Simulation summary

Calculations on the (110) surface of HoPd2Sn [Fm-3m] with r2SCAN yield an E_surf of 1.10 J/m².
Calculations on a (111̄) slab of CuGaSTe [Cc] with r2SCAN+rVV10 yield an E_surf of 0.59 J/m².
Calculations on a (0001) slab of Cu₅S₃ [R3̄m] with PBEsol yield an E_surf of 0.19 J/m².
Calculations on the (021) surface of Pb4Zr3TiO12 [Pm] with r2SCAN yield an E_surf of 0.99 J/m².
With r2SCAN, we obtain for a (101̄) slab of BiLiLu₂O₆ [P2₁/c] an E_surf of 1.10 J/m².
Calculations on the (101) surface of BaTbCuTeS2 [Pnma] with r2SCAN yield an E_surf of 0.48 J/m².
Calculations on the (110) surface of karrooite (MgTi2O5) [Cmcm] with r2SCAN yield an E_surf of 0.88 J/m².
With r2SCAN, we obtain for a (121̄) slab of GdNaPb₁₄Te₂₄ [P1] an E_surf of 0.18 J/m².
With r2SCAN, we obtain for a (011) slab of Ag₂BiBr₂F₃ [P1̄] an E_surf of 0.19 J/m².
Calculations on a (010) slab of Al₄W [Cm] with r2SCAN yield an E_surf of 1.61 J/m².
Calculations on a (12̄0) slab of BrHoO₄W [P1̄] with r2SCAN yield an E_surf of 0.43 J/m².
With r2SCAN, we obtain for a (111) slab of FO₄₇Sn₁₆TcZr₇ [Cm] an E_surf of 1.16 J/m².